First-principles data

Lu2Fe3Si (R-3m) | r2SCAN | formation energy: -0.33 eV/atom